Simulation summary

gas-phase dissociative ionization e⁻ + BMe(OMe)2 → BMe(OMe)⁺ + OCH3 + 2 e⁻ | r2SCAN-D4//ωB97X-D3(BJ) (remark: not checked against measurements) | thermodynamic energy threshold E_thr at 0 K 11.25 eV
Si4O5N2 film on the Si(001) substrate, N atom (bonded to 1 H at 1.05 Å and 3 Si at 1.84 to 1.89 Å; bonded to the added H; 0.1 Å into the amorphous Si4O5N2 from the interface) at interstitial H (charge +1; at the interface) in a stack | HSE06 ΔSCF (remark: atoms' shifts narrowly missed their lab check; one small model of the interface) | N 1s binding energy shift relative to the average inside the defect-free amorphous Si4O5N2 1.67 eV
OSG (SiCOH) with one methyl group per three Si atoms (modeled as Si30C10O55H30), one NH3 molecule | rev-vdW-DF2 on r2SCAN+rVV10 geometries (remark: not checked against measurements; the glass is a bond-switching model) | solution energy E_sol at the lowest-energy site (gas-phase reference, negative = bound, median over 5 simulation cells) -0.41 eV
the aqueous oxidation of the Ge-Si bond of GeH2(SiH3)-SiH3 (a cluster model of SiGe) by H2SO5, 3 further explicit waters, etchant at 1 mol/L, its parts already together, one-step oxidation | LC-ωPBE-D3(BJ)/SMD//B3LYP-D4 (remark: this method missed its lab check; ωB97M-V's barriers for Ge and SiGe are far above those from measured etch rates) | maximum Gibbs energy rise from the reactants or any minimum to a later transition state at 25 °C 147.2 kJ mol⁻¹ | log10 of the Eyring rate constant per bond (s⁻¹) at 25 °C and 1 M preassociated etchant -13.0